Crystal & Symmetry & Case & Theory & Calculated energy band gap [eV] & measured \\
\hline
rutile HfO2 & P42/mnm & - & HSE & 5.65 & HfO2 (phase not stated): band gap = 5.5 eV (approximate) \\
WCr & Pm-3m, no. 221 & (110) slab, thickness t = 10.6 Å & HSE & 0.00 & - \\